DFT results

α-titanium, +1.6% (0001) biaxial strain / MEAM (force field) / lowest zone-centre optic mode frequency (negative when imaginary): 174.8 1/cm